DFT results

[r²SCAN] SrTiGe2O7 (C2): elastic constant (C44) = 78.8 GPa, elastic constant (C55) = 79.8 GPa, elastic constant (C66) = 52.8 GPa, elastic constant (C15) = 7.8 GPa, elastic constant (C25) = 31.8 GPa, elastic constant (C35) = 17.7 GPa